Calculated properties

Compound, System, Method, Remark, Result
a-SiC:H with 42 at.% H (modeled as Si40C44H60), "reaction Si-CH3 + H2S → Si-SH + CH4 of one molecule with one Si-CH3 bond, at one typical 1.86 Å bond of the attacked SiC4 unit, leaving-group C attached to 3 H and 1 Si, its other bonds at 107°, 113° and 114° to this one", r2SCAN+rVV10, the glass is a bond-switching model; the highest of 2 saddles, zero-point correction to the transition-state energy (relative to the free gas and the empty glass) 0.10 eV
hydroxylated rutile SnO2 (110) surface with terminal and bridging OH densities of 4.7 and 4.7 nm⁻² respectively, "reaction O-H* + ZnEt2 → O-ZnEt* + C2H6 (first ligand exchange), cell cross-section 1.29 nm² parallel to the surface", r2SCAN+rVV10, sensitive to the slab's thickness, zero-point correction to the transition-state energy (relative to the separated reactants) -0.13 eV; zero-point correction to the reaction energy (from the separated reactants to the separated products) -0.01 eV